Formula; Symmetry; System; Method; Result; lab value
6R-tantalum(IV) selenide; -; -; r2SCAN+rVV10; "density 8.45 g/cm3; cohesive energy of the solid 5.51 eV per atom; N(EF) 0.51 per eV per atom"; TaSe2 (α): density = 8.6 g/cm³
RaBaO2; Fd-3m; -; DFT (r2SCAN); net spin moment 0.00 Bohr magnetons per atom; -
CsCaP; R-3m; (0001) surface; r2SCAN+rVV10; ionisation energy 1.55 eV; -
chalcopyrite CuAlS2; I-42d; -; DFT (r2SCAN); "modulus of rigidity 38 GPa; Young's modulus 100 GPa"; -
(20-1) Nd4N2Se3 surface; C2/m; -; DFT (r2SCAN); surface energy 0.70 J/m^2; -
B-type CoSi2 contact to 2 × 10²⁰ cm⁻³ doped Si with 1/3 monolayer of Al in atomic plane 1; -; -; r2SCAN; "depth at which the Fermi level lies in the slab's own bands 0.00 eV; log10 of the n-type specific contact resistivity -8.08 Ω cm²; log₁₀ of the contact resistivity for p-type doping -8.93 Ω cm²"; -
TlLaO2; P-3m1; (0001) surface; DFT (r2SCAN); "VBM depth below vacuum (semi-local functional) 4.87 eV; electron affinity Eea calculated with a semilocal XC functional 2.54 eV"; -
10^19.4 cm⁻³ Li-doped ZnTe from growth at 300 °C and anion share 1; -; -; r2SCAN; "log10 of the hole concentration in cm⁻³ 19.40; log10(compensating charge concentration [cm^-3]) 14.91; thermodynamic supersaturation 0.0144 eV"; -